Simulation summary

C9H10HoNO9 in P-1 by r²SCAN+rVV10 → ratio of bulk modulus to shear modulus 1.62, longitudinal sound velocity 3.96 km/s, S-wave velocity V_S 2.30 km/s, v_m 2.55 km/s, Debye temperature θ_D 356 K, amorphous limit of the lattice thermal conductivity 1.0 W m-1 K-1